DD-PBE0 on HSE06 geometries run on monoclinic zirconium(IV) oxide (space group P2₁/c), interstitial Zr, charge +1, spin 1/2, about C1 symmetry, nucleus: Zr with 7 O at 2.05 to 2.28 Å, 5.32 Å from the atom with the most spin (remark: not checked against measurements) finished: CQ(⁹¹Zr) = -27.5 MHz
DFT-HSE06 run on HfZrO₄ (hafnium zirconate) (space group Pc), complex of C replacing O and an O-site vacancy, polar orthorhombic phase, Hf and Zr in alternate (001) planes, charge +3, spin 1/2, on the O site with 1 Hf and 2 Zr at a mean 2.11 Å and the O site with 2 Hf and 1 Zr at a mean 2.11 Å, about C1 symmetry, nucleus: Zr with 6 O at 2.04 to 2.28 Å and 1 C at 2.27 Å, 2.27 Å from the atom with the most spin finished: CQ(⁹¹Zr) = -63.7 MHz, asymmetry parameter η = 0.82, Voronoi spin population of the atom = 0.052 electrons, s-orbital spin population in the atom's PAW sphere = 0.003 electrons, site-projected net spin of p character (PAW sphere) = 0.002 electrons, integrated d spin density inside the atomic PAW sphere = 0.037 electrons